Calculated properties

Crystal & Symmetry & Case & Functional & Remark & Result \\
\hline
bare Ta(110) surface & - & Cl atom (bonded to 3 Ta of the surface) of reacted ClF3 (split into Cl (on Ta) and 3 × F (on Ta)), coverage 0.81 per nm² & r²SCAN ΔSCF on r²SCAN+rVV10 geometries & not checked against measurements; other products may be lower & core-level Cl 2p3/2 binding-energy shift (relative to Cl bonded to 3 F in gaseous ClF3, after adding the adsorbate-free surface's work function) -8.23 eV; initial-state part of the Cl 2p3/2 shift (relative to Cl bonded to 3 F in gaseous ClF3, after adding the adsorbate-free surface's work function) -4.45 eV; final-state (screening) part of the Cl 2p3/2 shift (relative to Cl bonded to 3 F in gaseous ClF3, after adding the adsorbate-free surface's work function) -3.78 eV \\
reaction Ir(MeCp)(cod)* → Ir(cyclo[CCH2CH2CHCHCH2CH2CH])(MeCp)* + H* on Ir(111) precovered with 5.0 O per nm² & - & 1.61 nm² cell, cod: 1,5-cyclooctadiene & r²SCAN+rVV10//rev-vdW-DF2 & this method puts whole depositions too far uphill; an adsorbate's ring lies on the surface, and has nearly left its metal & reaction energy (each species adsorbed separately) -2.17 eV \\
amorphous SiO$_{2}$ film surface carrying 4.1 fluorine atoms per nm² & - & etch step (*O)SiF3 + Cl2(g) → *OCl + SiClF3(g) (Cl2 breaking the last Si-O back bond; once the site has reacted with 2 HF), at a site where one Si atom starts bonded to F at 1.56, F at 1.57, F at 1.57, O at 1.60 Å, 1.45 nm² cell & ωB97M-V//r²SCAN+rVV10 & r2SCAN+rVV10 missed its lab check on barriers; a lower path may exist; one patch of a glass that a learned potential made; one site of one small amorphous model; the surface is metastable, as it has a lower form & activation barrier (from the adsorbed state) 3.60 eV; transition-state energy (relative to the separated reactants) 3.36 eV; reverse barrier (from the adsorbed products) 1.85 eV; overall barrier (largest rise from any state to a later one, desorption included) 3.60 eV \\
hydroxylated monoclinic HfO$_{2}$(-111) with 2.3 terminal and 2.3 bridging OH/nm² & - & reaction O-H* + W(NtBu)2(NMe2)2 → O-W(NtBu)2(NMe2)* + HNMe2 (first ligand exchange), 1.31 nm² cell & r²SCAN+rVV10 & this method missed its lab check on barriers; a lower path may exist & activation barrier (from the adsorbed state) 0.14 eV; transition-state energy (relative to the separated reactants) -1.90 eV; reverse barrier (from the adsorbed products) 0.00 eV \\
CH3 adsorbed on Ru(0001) precovered with 1.9 (Cp) per nm² & - & 1.59 nm² cell & optB88-vdW//rev-vdW-DF2 & the same calculation in rev-vdW-DF2 missed its lab check on clean surfaces; the clean surface's cell may differ in width & change in adsorption energy from the clean surface (positive if weaker) 0.15 eV \\
zinc-blende SZn & F-43m, #216 & Sn-for-Zn substitution neighboring a missing Zn atom, in the lowest form on its migration path & r2SCAN meta-GGA & a rival form or path lies close; not checked against measurements & relaxation volume (charge 0) 3.4 Å³ \\
Cl/Si(100)-(2×1) (two Cl per dimer, one on each atom) & - & one impact of a neutral 25 eV Kr atom, incident along the normal, aimed at a point 0.1 Å from the highest Si atom, on a line that passes 0.75 Å from Cl 1.9 Å above the top and 0.10 Å from Si at the top, slab at 0 K & RPBE molecular dynamics & not checked against measurements; one trajectory, not a mean & greatest depth of the Kr (below the host's highest atom, negative above it) -0.37 Å; greatest recoil energy of any of the slab's atoms 13.39 eV \\
one V adatom on free-standing monolayer 1H-MoS$_{2}$ with three vacant S columns around one ring & - & at the transition state for passing through & r²SCAN+rVV10 & - & distance from the sheet's mid-plane 0.51 Å; Bader charge of V 0.72 e; Hirshfeld moment of V 1.12 μB; net spin moment 1 μB; shortest V-Mo distance 2.22 Å; shortest V-S distance 2.45 Å \\
an O vacancy near the interface of amorphous ZrO2 on amorphous Al2O3 & - & 3.2 Å into the amorphous ZrO2 from interface 1, at a site bonded to 3 Zr & TASK & one site in one model; a lower structure may be missing; the same calculation in HSE06 missed its lab check & effective correlation energy U (charge +1) -0.08 eV \\
In-Ga-O in the amorphous phase (In:Ga at. ratio 3:1) & - & O atom (bonded to 2 In and 1 Ga; 3.92 Å from the defect) at interstitial H (charge +1; as a hydroxyl; nearest metals In at 2.5 Å, In at 2.7 Å, In at 2.9 Å, In at 3.2 Å and In at 3.3 Å) & r2SCAN meta-GGA & such values missed their lab check; a learned potential made the glass & quadrupole coupling C_Q of ¹⁷O 6.10 MHz; field-gradient asymmetry η 0.03 \\
gaseous MoCl2Br2 & - & name: dibromodichloromolybdenum & G0W0@ωB97X-D3(BJ)//ωB97X-D3(BJ) & not checked against measurements & binding energy of occupied level 7 (counted from the highest, with levels of like energy grouped) 12.4 eV; binding energy of occupied level 8 (counted from the highest, with levels of like energy grouped) 12.6 eV; binding energy of occupied level 9 (counted from the highest, with levels of like energy grouped) 12.8 eV; binding energy of occupied level 10 (counted from the highest, with levels of like energy grouped) 13.0 eV; binding energy of occupied level 11 (counted from the highest, with levels of like energy grouped) 13.0 eV; binding energy of occupied level 12 (counted from the highest, with levels of like energy grouped) 13.1 eV \\
bare wurtzite ZnO(10-10) & - & reaction AlMe2(OiPr) → AlMe(OiPr)* + Me* (dissociative adsorption), 1.34 nm² cell & ωB97M-V//r²SCAN+rVV10 & r2SCAN+rVV10 missed its lab check on barriers & activation barrier (from the adsorbed state) 0.22 eV; transition-state energy (relative to the separated reactants) -3.07 eV; reverse barrier 0.63 eV \\
bare Cu(111) surface & - & Si atom (bonded to 2 O and 2 C) of intact adsorbed SiMe2(OMe)2, coverage 1.14 per nm² & PBEsol ΔSCF on r²SCAN+rVV10 geometries & not checked against measurements; the hole is probably overscreened in this small cell & core-level Si 2p3/2 binding-energy shift (relative to Si bonded to 2 O and 2 C in gaseous SiMe2(OMe)2, after adding the adsorbate-free surface's work function) 0.25 eV \\
cleavage of the Si–C bond in SiF$_{3}$-CH$_{2}$CH$_{2}$SiH$_{3}$ (model cluster for SiC or SiCO) by aqueous OH⁻ & - & 3 further explicit waters, etchant at 1 mol/L, an alternative to the lowest path found, associative path & PBE0-D3(BJ)/SMD//B3LYP-D4 & this method missed its lab check; rough, as a constrained structure stands in for a saddle & Gibbs energy barrier at 25 °C (largest rise from the reactants or any minimum reached first) 142.2 kJ/mol \\
subsurface interstitial F under the W(100) surface & - & 1.2 F atoms/nm², most stable site up to 2.15 Å deep & rev-vdW-DF2 & - & vibrational frequency of F in the fixed host (lowest of three modes) 118 cm⁻¹; vibrational frequency of F in the fixed host (middle of three modes) 120 cm⁻¹; vibrational frequency of F in the fixed host (highest of three modes) 388 cm⁻¹ \\
O interstitial near the amorphous HfO$_{2}$/amorphous InGaZnO$_{4}$ interface & - & 0.8 Å into the amorphous HfO2 from interface 2, bonded to 1 Hf + 1 In + 1 O at charge 0, bonded to 3 Hf + 1 In at charge -2, Fermi level at the VBM of amorphous InGaZnO4, against O2 molecules & r2SCAN meta-GGA & one site in one model; not checked against measurements & formation energy (charge 0) 0.65 eV; formation energy (charge -1) 1.95 eV \\